{"compound": "rhombohedral ordered ZnSe0.5Te0.5", "space_group": "R3m", "system": "(0001)-plane biaxial strain: +3%", "method": "SevenNet-0 (machine-learned potential)", "volume per atom [Å³ per atom]": 27.5}
{"compound": "monoclinic In3GaAsSb3", "space_group": "Pm", "method": "DFT-PBEsol", "formation energy per atom [eV/atom]": -0.09}